crystal; symmetry; functional; calculated band-gap energy [eV]
SnZrPtSe₆; P312; PBEsol0; 1.8